Calculated properties

| Crystal | Space group | System | Functional | Remark | Result | measured |
|---|---|---|---|---|---|---|
| YSnSbO6 | P-31c | - | r²SCAN | - | net spin moment 0.00 μ_B/atom | - |
| TiP2 | C2/m | - | r²SCAN | - | volume 15.5 Å^3/atom | - |
| Sb in Ge(001) at −1.5% strain under As at Δμ = −0.4 eV | - | - | r²SCAN | - | surface energy (E_surf) 0.753 J/m2; critical Δμ for surface clearing -0.700 eV; chemical-potential margin to the nearest phase boundary 0.30 eV; segregation energy E_seg -1.77 eV | - |
| Tb2TiN2S2 | Cmce | - | GGA-PBEsol | 4f moments left out | net spin moment 0.00 μ_B/atom | - |
| Na2BaSnTe4 | I-42m | metal: Na | r²SCAN+rVV10 | - | reduction potential vs. Na 1.52 V; Na capacity of the first reduction step 21 mAh/g; V_ox vs. Na 1.70 V; first-step Na extraction capacity 22 mAh/g | - |
| CsLiO | P4/nmm | - | r²SCAN | - | electronic part of the relative permittivity at the r²SCAN level 4.07 | - |
| vacancy-ordered double perovskite Cs2HfBr6 | Fm-3m | - | r²SCAN+rVV10 | - | formation enthalpy -1.93 eV per atom | formation enthalpy = -1793 kJ/mol (298 K) |
| SnS:K ([K] = 10^19.25 cm⁻³, growth temperature 250 °C, anion share 1) | - | - | r²SCAN | an upper limit | compensating charge density (log10 of the value in cm⁻³) 12 | - |